Calculated properties

At the B1WC level, a substitutional Ru impurity at the Ge site (Ru_Ge) in GeS2 [P42/nmc] (1 out of 8) (remark: doubtful: the moment doesn't fit the electron count, so bands are partly filled on this k-mesh) shows a theoretical gap between the highest occupied and lowest unoccupied levels of 0.000 eV, a net spin magnetisation per cell of 1 μ_B and a largest atomic spin magnetic moment of 0.515 μ_B.

According to HSE06, the (100) surface of SrHfIr2Al [I-4m2] (12.7 Å film) has a workfunction of 3.54 eV.

At the PBEsol level, the (100) face of PdTi2Si2 [P4/mbm] (film thickness 9.3 Å) shows a density of states within about 0.2 eV of the Fermi energy of 0.845 states/eV per atom.

According to HSE06, the (10-10) face of RhNiF6 [R-3] (film thickness 5.7 Å) (remark: doubtful: this k-mesh is coarse for a metal) has an E_vac − E_VBM of 9.75 eV.

According to r2SCAN, a substitutional Sn impurity at the Nb site (Sn_Nb) in NbTiGe [I4/mmm] (1 out of 10) has a density of states within about 0.4 eV of the Fermi energy of 0.543 states/eV per atom.

According to HSE06, Hf2Cu4Se5S [Pm] has an onset of the high-absorption region (α ≥ 10/μm) of 2.423 eV, a power reflection coefficient at 589 nm of 31.36 %, a refractive index at 589 nm of 3.518, an absorption index k at 589 nm of 0.300, a refractive index at 193 nm of 2.154 and an absorption index k at 193 nm of 1.398.

According to r2SCAN, the (10-10) face of Sn2CuAu [P-3m1] (film thickness 11.0 Å) has a mean distance to the closest neighbouring atom of 2.642 Å, a film thickness (nucleus to nucleus) of 9.660 Å and a closest atom–atom distance of 2.456 Å.

At the r2SCAN level, Zn9Cu2Ca [P6/mmm] shows a lattice parameter a of 8.256 Å and a unit-cell parameter c of 3.129 Å.

At the HSE06 level, the (11-20) face of SnCdS2 [P63mc] (film thickness 4.0 Å) shows a specific surface energy of 0.16 J/m^2.

According to r2SCAN+SOC, the (010) face of Al3CuY2 [Cm] (film thickness 11.1 Å) (remark: doubtful) has a density of states within about 0.2 eV of the Fermi energy of 0.626 states/eV per atom.

At the PBEsol level, Pt13Ag3 [P-6m2] shows a density of states within about 0.4 eV of the Fermi energy of 1.106 states/eV per atom.

At the r2SCAN+D3(BJ)-ATM level, a neutral Ag vacancy (next to 3 Ag, 8 Ca and 3 Rh) in Ca4RhAg3 [R-3m] (32-atom cell, from the pure elements) shows a formation energy E_f of 0.49 eV.

At the PBEsol level, a substitutional vanadium impurity at the Zr site in ZrBaO3 [I4/mcm] (1 out of 8) shows a substitutional energy of 3.50 eV.

According to PBEsol+DMFT, V substituting for Ti (6-fold site) in Ti3Fe4P4 [Immm] (1 in 9) has a maximum long-time d-shell magnetic moment in the paramagnetic phase of 0.772 μ_B and a largest unscreened (instantaneous) d-shell local moment of 2.048 μ_B.

At the HSE06 level, a neutral Pt-on-Al antisite (Pt_Al) in AlCu3Pt [R3m] (35-atom supercell, referenced to the pure elements) (remark: doubtful: it includes the strain energy of another functional's geometry) shows a formation energy E_f of -1.99 eV.

According to HSE06, the (110) face of CuNiPd [I4mm] (film thickness 7.5 Å) (remark: doubtful: the cells may be in different spin or electronic states, so their differences needn't come from the stated change) has a total magnetic moment per atom of 0.34 μB/atom.

According to r2SCAN, a substitutional Si impurity at the Ga site (Si_Ga) in Al3GaIn2As6 [P1] (1 out of 4) has a theoretical widest band gap in the vicinity of the Fermi level of 1.057 eV and a theoretical gap between the highest occupied and lowest unoccupied levels of 0.000 eV.

At the r2SCAN level, the (100) face of C49 HfGe2 (film thickness 9.5 Å) shows a mean distance to the closest neighbouring atom of 2.636 Å and a closest atom–atom distance of 2.456 Å.

According to PBEsol, the (110) face of Pt3Sc2Ca [P4/mmm] (film thickness 9.2 Å) has a workfunction of 3.43 eV.

According to r2SCAN, the (11-20) face of MnLa2MgO6 [R-3] (film thickness 11.0 Å) has a total magnetic moment per atom of 0.30 μB/atom.

At the MVS level, the (110) face of Nb2Fe2O7 [C2/m] (film thickness 10.0 Å) shows an E_vac − E_CBM of 3.94 eV.

At the r2SCAN level, a substitutional Mn impurity at the Co site (Mn_Co) in CoRb2Se2 [Ibam] (1 out of 6) (remark: not the ground state) shows a theoretical widest band gap in the vicinity of the Fermi level of 1.008 eV and a theoretical gap between the highest occupied and lowest unoccupied levels of 1.008 eV.

According to r2SCAN+SOC, Ti2MoPd [Fm-3m] has a density of states within about 0.2 eV of the Fermi energy of 0.424 states/eV per atom and an average band velocity magnitude at EF of 3.813 10⁵ m/s.

At the r2SCAN+D3(BJ)-ATM level, a substitutional Ge impurity at the P site (Ge_P) (next to 4 In) in GaInPAs [P-4m2] (1 out of 8) (remark: doubtful) shows a net spin magnetisation per cell of 0.259 μ_B and a largest atomic spin magnetic moment of 0.063 μ_B.

According to PBEsol, a substitutional Ti impurity at the vanadium site (Ti_V) (site 2 of 2) in MoV2HfO10 [Pmn21] (1 out of 4) has a theoretical widest band gap in the vicinity of the Fermi level of 2.125 eV and a theoretical gap between the highest occupied and lowest unoccupied levels of 0.000 eV.

At the PBEsol level, Na substituting for Ti (site 2 of 2) in D024 TiPt3 [P63/mmc] (1 in 8) shows a density of states within about 0.4 eV of the Fermi energy of 0.492 states/eV per atom.

According to PBEsol+DMFT, the (100) surface of Co2AgCu [I4/mmm] (3.6 Å film) has a maximum long-time d-shell magnetic moment in the paramagnetic phase of 1.771 μ_B and a largest unscreened (instantaneous) d-shell local moment of 1.911 μ_B.

At the HSE06 level, a substitutional Pb impurity at the Al site (Pb_Al) in Al2Co3Mo3 [R32] (1 out of 8) (remark: doubtful: it includes the strain energy of another functional's geometry) shows a substitutional energy of 2.34 eV.

At the PET-OMat-S (machine-learned potential) level, Pd substituting for Pt (9-fold site) in HfPtAl [P-62c] (1 in 12) shows a substitutional energy of 0.90 eV.

At the HSE06 level, the (11-20) surface of Mg2CdZnTe4 [R3m] (4.5 Å film) shows a specific surface energy of 0.24 J/m^2.

At the r2SCAN level, the (001) face of Zn5FeSc6 [Immm] (film thickness 13.7 Å) shows a specific surface energy of 1.40 J/m^2.

At the rev-vdW-DF2 level, the (010) face of Pd2PtLa2 [Immm] (film thickness 13.3 Å) (remark: doubtful: it includes the strain energy of another functional's geometry) shows a specific surface energy of 1.13 J/m^2.